Computed values

formula	symmetry	method	result
Ca$_{2}$MoN$_{3}$ (calcium molybdenum nitride)	P-1, No. 2	r²SCAN	per-axis rms displacement of Ca atoms from equilibrium at 298 K 0.091 angstrom; per-axis rms displacement of Mo atoms from equilibrium at 298 K 0.067 angstrom; per-axis rms displacement of N atoms from equilibrium at 298 K 0.100 angstrom
Co2FeAl	Fm-3m	r²SCAN	per-axis rms displacement of Co atoms from equilibrium at 298 K 0.059 angstrom; per-axis rms displacement of Fe atoms from equilibrium at 298 K 0.057 angstrom; per-axis rms displacement of Al atoms from equilibrium at 298 K 0.064 angstrom
Ba$_{2}$CaCu$_{3}$F$_{14}$ (barium calcium copper fluoride)	C2/c, No. 15	r²SCAN	per-axis rms displacement of Ba atoms from equilibrium at 298 K 0.101 angstrom; per-axis rms displacement of Ca atoms from equilibrium at 298 K 0.092 angstrom; per-axis rms displacement of Cu atoms from equilibrium at 298 K 0.083 angstrom; per-axis rms displacement of F atoms from equilibrium at 298 K 0.115 angstrom
Y$_{3}$RuO$_{6}$ (yttrium ruthenium oxide)	R-3, No. 148	r²SCAN	per-axis rms displacement of Y atoms from equilibrium at 298 K 0.063 angstrom; per-axis rms displacement of Ru atoms from equilibrium at 298 K 0.052 angstrom; per-axis rms displacement of O atoms from equilibrium at 298 K 0.076 angstrom